DFT results

ZrF4 (I41/amd) by r2SCAN+rVV10 → net magnetic moment μ 0.00 μB/atom
La₇B (#10) by r²SCAN (remark: the magnetic order is undecided) → net magnetic moment μ 0.00 μB/atom
MnGeSbO6 (Pmn21) by r2SCAN+U (remark: the magnetic order is undecided) → net magnetic moment μ 0.43 μB/atom
CrHf3N5 (C2/m) by r²SCAN → net magnetic moment μ 0.00 μB/atom
bismuth nickelate (#146) by r2SCAN+U → net magnetic moment μ 0.00 μB/atom
CoFe₃V₂O₁₀ (#1) by r2SCAN+U → net magnetic moment μ 0.00 μB/atom
K₇Mg₃Os₂Nb₂O₁₂F₉ (#129) by r2SCAN+rVV10 → net magnetic moment μ 0.00 μB/atom
Li₂V₃AlC₂₈S₈ (#148) by r²SCAN (remark: the magnetic order is undecided) → net magnetic moment μ 0.09 μB/atom